{"formula": "Al₃GaIn₃P₇", "sg": "No. 44", "case": "substitutional Cd impurity at the In site (Cd(In)) (site 1 of 3), 1 of 6 replaced", "xc": "r2SCAN", "lattice parameter a [angstrom]": 3.965, "lattice parameter b [angstrom]": 3.965, "c lattice constant [angstrom]": 40.19, "doped-site bond distance d_avg, averaged over the 4 nearest neighbours [angstrom]": 2.544, "atomic volume change ΔΩ/Ω0 [%]": -0.177}
{"formula": "TaRhAl2", "sg": "P4/mmm", "case": "Hf substituting for Ta, 1 in 8", "xc": "vdW-DF2", "remark": "doubtful: it includes the strain energy of another functional's geometry", "substitutional energy [eV]": -0.38}
{"formula": "Ga2AlAs3", "sg": "P31m", "case": "(10-10) surface, 12.0 Å film", "xc": "PBEsol", "γ_surf [J m-2]": 0.68}
{"formula": "NiCu₃PdSc", "sg": "No. 160", "xc": "LDA", "remark": "doubtful: it includes the strain energy of another functional's geometry", "formation enthalpy [eV/atom]": -0.36}
{"formula": "WNbO₄(110) surface", "sg": "No. 109", "case": "d_slab = 7.3 Å", "xc": "HSE06", "theoretical band gap [eV]": 0.00}
{"formula": "GaPt₂Ti₂Sb", "sg": "No. 122", "case": "substitutional Sc impurity at the Ti site (Sc(Ti)), 1 of 8 replaced", "xc": "HSE06", "theoretical largest energy gap near the Fermi level [eV]": 1.243, "theoretical E_gap (HOMO-LUMO) [eV]": 0.000}
{"formula": "Rh₂RuZr₃", "sg": "No. 123", "case": "substitutional Pd impurity at the Ru site (Pd(Ru)), 1 of 4 replaced", "xc": "PBEsol", "substitutional energy [eV]": 0.20}
{"formula": "Nb₅Ti(100) surface", "sg": "No. 65", "case": "d_slab = 6.9 Å", "xc": "HSE06", "remark": "doubtful: it includes the strain energy of another functional's geometry", "γ_surf [J m-2]": 2.20}
{"formula": "Ge3Si3N8", "sg": "Cc", "case": "neutral Ge vacancy (site 1 of 3), 28-atom cell, from the pure elements", "xc": "LAK", "remark": "doubtful: it includes the strain energy of another functional's geometry", "energy of formation [eV]": 7.41}
{"formula": "MgHf2C", "sg": "R3m", "xc": "HSE06", "electronic density of states near the Fermi level (within about 0.4 eV) [states/eV per atom]": 0.462}
{"formula": "hexagonal In₂ZnS₄", "sg": "No. 186", "case": "neutral In vacancy (V(In)) (4-fold site), 42-atom cell, chemical potentials of the pure elements", "xc": "rev-vdW-DF2", "energy of formation [eV]": 3.81}
{"formula": "In₂Cd₂O₅", "sg": "No. 160", "case": "neutral Cd interstitial (Cdᵢ), 36-atom cell, chemical potentials of the pure elements", "xc": "HSE06", "remark": "doubtful: it includes the strain energy of another functional's geometry", "energy of formation [eV]": 2.95}
{"formula": "Al₃In₃NP₅", "sg": "No. 156", "case": "substitutional Si impurity at the Al site (Si(Al)) (site 1 of 3), 1 of 9 replaced", "xc": "r2SCAN", "remark": "doubtful", "substitutional energy [eV]": 1.51}
{"formula": "ZnCaBaAs₂(110) surface", "sg": "No. 36", "case": "d_slab = 8.4 Å", "xc": "PBEsol", "γ_surf [J m-2]": 0.89}
{"formula": "Hf5Se6Te4", "sg": "Cm", "xc": "rVV10", "electronic density of states near the Fermi level (within about 0.4 eV) [states/eV per atom]": 0.198}
{"formula": "Cu₂AuLa(112̄0) surface", "sg": "No. 160", "case": "d_slab = 6.4 Å", "xc": "r2SCAN", "γ_surf [J m-2]": 1.10}
{"formula": "MnPd2In", "sg": "Fm-3m", "case": "(110) surface, 6.7 Å film", "xc": "r2SCAN", "remark": "doubtful", "electron spin polarization in an energy window around EF [%]": -22.02}
{"formula": "Nb2Ir2GaBi", "sg": "I-42d", "xc": "PBEsol+DMFT", "largest long-lived d-shell local moment in the paramagnetic state [μ_B]": 0.000, "largest instantaneous d-shell moment m_inst [μ_B]": 1.699}
{"formula": "Ti₂LaCaO₆", "sg": "No. 155", "case": "neutral Ti vacancy (V(Ti)), 40 atoms per supercell", "xc": "LDA", "electronic density of states near the Fermi level (within about 0.4 eV) [states/eV per atom]": 0.000}
{"formula": "PtSrSb(112̄0) surface", "sg": "No. 187", "case": "d_slab = 11.3 Å", "xc": "r2SCAN+SOC", "remark": "doubtful: it includes the strain energy of another functional's geometry", "γ_surf [J m-2]": 0.93}
{"formula": "WMoS2Se2", "sg": "Pmn21", "case": "Sc substituting for W, 1 in 4", "xc": "r2SCAN", "remark": "doubtful: it includes the strain energy of another functional's geometry", "substitutional energy [eV]": -0.26}
{"formula": "L12 Ni₃Mn", "case": "substitutional Sc impurity at the Ni site (Sc(Ni)), 1 of 24 replaced", "xc": "PBEsol", "lattice parameter a [angstrom]": 3.535, "doped-site bond distance d_avg, averaged over the 12 nearest neighbours [angstrom]": 2.571, "atomic volume change ΔΩ/Ω0 [%]": 2.645}
{"formula": "AlScMg₃SiO₈", "sg": "No. 8", "xc": "TPSS", "remark": "doubtful: it includes the strain energy of another functional's geometry", "formation enthalpy [eV/atom]": -2.89}
{"formula": "Al₂Te₅", "sg": "No. 12", "case": "two-dimensional structure, number of layers: 3", "xc": "HISS+SOC", "theoretical band gap [eV]": 1.68}
{"formula": "Zr₂SSe₂Te", "sg": "No. 8", "case": "two-dimensional structure, 1 layer thick", "xc": "rVV10", "remark": "doubtful", "electron work function [eV]": 5.19}
{"formula": "Pd₅Pt₂", "sg": "No. 12", "case": "neutral Pd vacancy (V(Pd)) (next to 6 Pd and 6 Pt), 28 atoms per supercell", "xc": "r2SCAN", "electronic density of states near the Fermi level (within about 0.4 eV) [states/eV per atom]": 1.541}
{"formula": "WTa₂Zr₂C₅", "sg": "No. 12", "case": "neutral H in an interstitial position (Hᵢ), 30 atoms per supercell", "xc": "rev-vdW-DF2", "electronic density of states near the Fermi level (within about 0.4 eV) [states/eV per atom]": 0.269}
{"formula": "body-centered tetragonal In", "case": "Ni at a substitutional site (Ni(In)), 1 of 32 replaced", "xc": "PBEsol", "electronic density of states near the Fermi level (within about 0.4 eV) [states/eV per atom]": 0.457}
{"formula": "GaZnAgSe₃(010) surface", "sg": "No. 8", "case": "d_slab = 8.0 Å", "xc": "N12-SX", "remark": "doubtful: this k-mesh is coarse for a metal", "E_vac − E_CBM [eV]": 3.56}
{"formula": "Hf3Zr2TaN6", "sg": "P3m1", "case": "neutral Hf vacancy (site 3 of 3), 48-atom cell", "xc": "HSE06", "electronic density of states near the Fermi level (within about 0.4 eV) [states/eV per atom]": 0.185}
{"formula": "Al₂PtBa(112̄0) surface", "sg": "No. 160", "case": "d_slab = 6.5 Å", "xc": "HSE06", "theoretical band gap [eV]": 0.00}
{"formula": "AlB₂N₃", "sg": "No. 6", "xc": "r2SCAN", "lattice parameter a [angstrom]": 4.815, "lattice parameter b [angstrom]": 2.731, "c lattice constant [angstrom]": 6.693}